Calculated properties

TlBiTeSe (No. 160)
functional: r2SCAN+rVV10 shifted to the HSE06 gap
static index of refraction (electronic only): 4.39
high-frequency dielectric constant ε∞: 19.3
optical constant n at 589 nm: 6.31
long-wavelength birefringence: 0.019
birefringence value (Δn) at λ = 589 nm: 0.221
lowest photon energy with direct absorption coefficient α_dir ≥ 1 μm⁻¹: 1.12 eV

KTlSiSeS2 (C2/m)
functional: r2SCAN+rVV10 shifted to the HSE06 gap
static index of refraction (electronic only): 2.30
high-frequency dielectric constant ε∞: 5.30
optical constant n at 589 nm: 2.46
long-wavelength birefringence: 0.117
birefringence value (Δn) at λ = 589 nm: 0.154
νd: 10

BaEr2ZnO5 (Pnma)
functional: r2SCAN shifted to the HSE06 gap
static index of refraction (electronic only): 1.98
high-frequency dielectric constant ε∞: 3.92
optical constant n at 589 nm: 2.01
long-wavelength birefringence: 0.015
birefringence value (Δn) at λ = 589 nm: 0.016
νd: 44

Rb3Pb2SnCl9 (No. 164)
functional: r2SCAN+rVV10 shifted to the HSE06 gap
static index of refraction (electronic only): 1.97
high-frequency dielectric constant ε∞: 3.88
optical constant n at 589 nm: 2.23
long-wavelength birefringence: 0.002
birefringence value (Δn) at λ = 589 nm: 0.034
lowest photon energy with direct absorption coefficient α_dir ≥ 1 μm⁻¹: 2.16 eV